Computed values

At the r2SCAN level, BaBiO3 in P21/c shows a B_0 of 74 GPa. In the lab, BaBiO3 (C2/m) shows a bulk modulus of 157 GPa (high-pressure X-ray diffraction). At the r2SCAN level, Th2CmO6 in Immm shows a B_0 of 187 GPa. According to r2SCAN, Sr6Ce2O9 in Cmcm has a B_0 of 96 GPa. According to r2SCAN+rVV10, C2ClSc3 in P-3m1 has a B_0 of 112 GPa. At the r2SCAN+U level, PtWO4 in P-1 shows a B_0 of 122 GPa. At the r2SCAN level, double perovskite Ba2MgMoO6 shows a B_0 of 134 GPa. According to r2SCAN, PtSiSr in P213 has a B_0 of 87 GPa. According to r2SCAN, C15LiNb10S6Ta6Ti2 in P31m has a B_0 of 127 GPa.